1. OH-terminated amorphous InGaZnO4 (6.9 OH nm⁻²), reaction O-H* + O-TiCl3* → (O)2TiCl2* + HCl (later ligand exchange; following O-H* + TiCl4 → O-TiCl3* + HCl; the grafted Ti is bonded to one O and one OH of the surface), A_cell = 1.16 nm²: HSE06-D3(BJ)//r2SCAN+rVV10 (remark: not checked against measurements; one patch of a glass that a learned potential made) energy of reaction including desorption of the gaseous product 0.77 eV, ΔE to the adsorbed products (before desorption) 0.35 eV, desorption energy of the gaseous byproduct 0.41 eV
2. monoclinic ZrO2 [P21/c], C on O's site, on the O site with 3 Zr neighbours at a mean 2.09 Å, net spin 0 μB at charge +6 and 1 μB at charge +5: HISS (remark: it has rearranged away from the named sites; one charge is never the lowest (negative U); an unsure charge correction; such values missed their lab check) classical (Franck-Condon) emission energy for radiative electron capture at charge +6 0.91 eV, E_abs for electron photoemission to the conduction band from q = +5 (vertical) 4.93 eV
3. bare Ir(111), band of the in-plane vibration of H bonded to three Ir (the lower in wavenumber of 2 such; one mode per cell) at the reacting site before the step F* + H* → HF (earlier: HF dissociates at a bond to H), 1.0 nm² cell: r2SCAN+rVV10 (remark: such values missed their lab check in r2SCAN+rVV10) harmonic wavenumber 670 1/cm, harmonic frequency ω of the deuterated analog (D for H) 474 1/cm
4. first transition state in the aqueous cleavage of the Si-O bond of Si(OH)3-OH by OH⁻, no further explicit waters, etchant at 1 mol/L, associative path; at this point: Si-O forms: B3LYP-D4/C-PCM d(Si–O) for the bond to the leaving group 1.657 Å, imaginary frequency (absolute value) 196 1/cm, Si-O distance (forming bond) 2.404 Å, bond angle between the attacking and departing groups 77 deg
5. homogeneous gas-phase protolytic reaction between Sn(CH3O)2(CH3)2 and CH3OH producing Sn(CH3O)3(CH3) and CH4: transition-state theory with Eckart tunneling on PBE0-D3(BJ)//ωB97X-D3(BJ) (remark: the same calculation in ωB97M-V missed its lab check on rates) log10 of the high-pressure-limit rate constant (cm³ molecule⁻¹ s⁻¹) at 100 °C -30.7, log10 of the high-pressure-limit rate constant (cm³ molecule⁻¹ s⁻¹) at 200 °C -27.4, log10 of the high-pressure-limit rate constant (cm³ molecule⁻¹ s⁻¹) at 300 °C -25.2, log10 of the high-pressure-limit rate constant (cm³ molecule⁻¹ s⁻¹) at 400 °C -23.6
6. rhombohedral BTO, point defect Pb_Ti: DD-RSH-CAM (remark: this charge state isn't settled) d_min(Pb–O), q = +1 2.11 Å, Pb dopant offset from the lattice site at q = +1 0.14 Å, d_min(Pb–O), q = 0 2.10 Å, Pb dopant offset from the lattice site at q = 0 0.14 Å, d_min(Pb–O), q = -2 2.31 Å, Pb dopant offset from the lattice site at q = -2 0.11 Å
7. amorphous In-Ga oxide (In:Ga = 1:1), O atom (bonded to 2 In and 1 Ga; 2.83 Å from the defect) at an O vacancy holding two H (charge +2; as one H on metal and a hydroxyl; the missing O was bonded to 3 In and 1 Ga; nearest metals In at 2.0 Å, In at 2.2 Å, Ga at 2.4 Å, In at 2.8 Å and In at 3.8 Å): r²SCAN (remark: not checked against measurements; a learned potential made the glass; without the cell's charged background, about 0.2 eV higher per unit of positive charge; with the core hole its sign may differ) O 1s XPS binding energy shift (initial-state approximation) referenced to the mean of all O sites in the defect-free film 0.35 eV, O 1s binding energy shift without final-state effects, relative to the same atom in the absence of the defect 0.21 eV
8. amorphous SiO2 with a surface F coverage of 4.1 nm⁻², etch step (*O)SiF3 + FNO(g) → *ONO + SiF4(g) (FNO breaking the last Si-O back bond; once the site has reacted with 2 HF), Si site with initial Si-F bond lengths of 1.56, 1.57 and 1.57 Å and Si-O of 1.60 Å, cleavage of the 1.60 Å bond, 1.45 nm² surface cell: HSE06-D3(BJ)//r2SCAN+rVV10 (remark: not checked against measurements; one patch of a glass that a learned potential made; one site of one small amorphous model; the surface is metastable, as it has a lower form) reactant adsorption energy (negative if bound) -0.35 eV, energy of the separated products relative to the separated reactants 0.30 eV, ΔE_rxn (separated reactants → separated products, best site found) 0.05 eV, energy change on forming the adsorbed products from the separated reactants 0.21 eV
9. AuAl2 (purple gold) [Fm-3m, cubic], In diffusion by exchange with a vacancy, substitutional on the Al site, paired with V_Al: PBEsol on r2SCAN geometries (remark: not checked against measurements; activation energies built on it missed their lab check) migration barrier in all three dimensions 0.95 eV, E_saddle,max (solute hops) − E_min (solute–vacancy pair) 0.73 eV
10. Si3N4(0001) (β phase, clean surface), band of the rock of CH3 bonded to N (the 2nd highest in wavenumber of 3 such; 2 modes per cell) at the reacting site after the step SiMe3(NMe2) → SiMe3* + NMe2*, 1.5 nm² per periodic cell: GGA-PBEsol (remark: not checked against measurements; the product may have lower forms; rough, from few k-points) sum of the two in-plane components of the infrared intensity per cell 7.9 km/mol
11. wurtzite gallium(III) nitride, Ca_Ga–Si_Ga center, charge +1, spin 1/2, about C1 symmetry, nucleus: N with 3 Ga at 1.96 to 1.98 Å and 1 Ca at 2.26 Å, with the most spin: HSE ¹⁴N isotropic hyperfine coupling constant 28.3 MHz, dipolar hyperfine coupling T of ¹⁴N (A∥ = A_iso + 2T) 36.1 MHz, ¹⁴N quadrupole coupling constant e²qQ/h 4.03 MHz, η 0.02, N↑ − N↓ in the atom's Voronoi cell 0.768 electrons, Ns↑ − Ns↓ in the atom's PAW sphere 0.020 electrons
12. B diffusion along the Σ11 (113)[1-10] symmetric tilt grain boundary in bcc W: r²SCAN (remark: this method missed its lab check) ΔE_seg (reference: most stable solute site in bulk W, negative = segregation favored) -4.47 eV
13. hydroxylated α-Al2O3(0001), with 15.3 bridging OH per nm², band of the Al-O stretch of OH bonded to two Al and Hf (one mode per cell) at the reacting site after the step O-H* + HfI4 → O-HfI3* + HI, 1.4 nm² cell: GGA-PBEsol (remark: the product may have lower forms) mean length of the bonds involved in the stretch 1.868 Å
14. reaction Ru(cymene)(chd)* → Ru(cyclo[C(CH(CH3)2)CHCHC(CH2)CHCH])(chd)* + H* on Ru(0001) precovered with 5.0 O per nm², 1.59 nm² cell, chd: 1,3-cyclohexadiene, cymene: p-cymene: rev-vdW-DF2 (remark: this method missed its lab check on clean surfaces' barriers) activation energy from the adsorbed reactant 0.35 eV, ΔEa,app (covered − clean), with gas-phase reference states 0.35 eV
15. MoN (molybdenum mononitride) [Pnma, orthorhombic], Bi diffusion by exchange with a vacancy, on the Mo site, paired with a V_Mo, axes b < c < a: r²SCAN (remark: not checked against measurements; the perfect host can distort, which makes this less sure; a structure wasn't relaxed in its final electronic state) impurity–vacancy binding energy (positive if attractive) 1.49 eV
16. α-bismuth(III) selenide, point defect Ge_Se, Wyckoff position 6c, coordinated by 3 Bi at an average distance of 2.85 Å: r2SCAN+rVV10 number of unpaired electrons in the +4 charge state 0.0, number of unpaired electrons in the +3 charge state 1, number of unpaired electrons in the +2 charge state 0.0, number of unpaired electrons in the 0 charge state 0.0, number of unpaired electrons in the -1 charge state 1, number of unpaired electrons in the -2 charge state 0.0